Computed values

α-cristobalite SiO2(101) with 4.9 single silanols per nm², band of the O-H stretch of OH bonded to Hf (the higher in wavenumber of 2 such; one mode per cell) at the reacting site after the step Hf-O-H* + SiMe3(NMe2) → Hf-O-SiMe3* + HNMe2 (earlier: HfCl4 binds at O-H and loses Cl as HCl, then H2O replaces the grafted group's Cl with OH, releasing HCl (three times)), 1.6 nm² cell
functional: rev-vdW-DF2
remark: such values missed their lab check in r2SCAN+rVV10; another conformer than in r2SCAN+rVV10; the product may have lower forms
harm. freq.: 3729 cm^-1